1. dicobalt phosphide in Amm2, #38: r2SCAN with spin-orbit coupling in second variation orbital magnetic moment of the most magnetic atom (r2SCAN) 0.060 Bohr magnetons
2. NaBeN in Pnma, #62: AFQMC on cohesion (with the RPA's size correction) E_coh (AFQMC) 3.88 eV per atom, relative correlation contribution to the cohesive energy 37 %
3. metaboric acid in Pmn21, #31: hybrid DFT (HSE06) formation energy from the elements -1.45 eV per atom; vs measured: HBO2 (phase not stated): formation enthalpy -794.25 kJ/mol (298.15 K)
4. Na2PbCdO4 in C2/m, #12: DFT (r2SCAN) total magnetic moment per atom 0.00 Bohr magnetons per atom
5. SrCdSbH in P4/nmm: DFT (r2SCAN) total magnetic moment per atom 0.00 Bohr magnetons per atom
6. SrSiF6 in Fm-3m: DFT (r2SCAN) computed band gap 7.97 eV
7. LiNbN2 in Pnma, #62: DFT (r2SCAN) atomic volume 11.8 Å^3/atom
8. Cu4B12S7 in I41, #80: r2SCANh total magnetic moment per atom 0.00 Bohr magnetons per atom
9. Pb3Te2Se in Imm2, #44: DFT (r2SCAN) atomic volume 33.5 Å^3/atom
10. TiNi3P in P4/nmm, #129: r2SCAN+rVV10 formation energy from the elements -0.65 eV per atom
11. Te5O4F22 in I4/mmm, #139: r2SCAN+rVV10 formation energy from the elements -1.97 eV per atom
12. Na2FeO3 in P-1, #2: PBEsol+DMFT at 600 K, paramagnetic highest DMFT-calculated instantaneous local moment along the quantization axis 3.98 Bohr magnetons, max. long-lived local moment mz (DMFT, PM phase) 3.9 Bohr magnetons, paramagnetic bandgap Eg calculated with DMFT 0.9 eV
13. NaSb3F10 in P63, #173: DFT (r2SCAN) formation energy from the elements -2.59 eV per atom
14. YGe2 in I41/amd, #141: DFT (r2SCAN) calculated density 5.99 g cm⁻³, energy relative to the most stable decomposition products 121 meV atom⁻¹, E_coh 4.53 eV per atom, N(EF) 0.34 per eV per atom
15. SrCdTl in Pnma, #62: DFT (r2SCAN) atomic volume 29.8 Å^3/atom
16. La3Mn2Fe3O12 in R3: DFT (r2SCAN) calculated density 6.38 g cm⁻³, energy relative to the most stable decomposition products 44 meV atom⁻¹, E_coh 5.90 eV per atom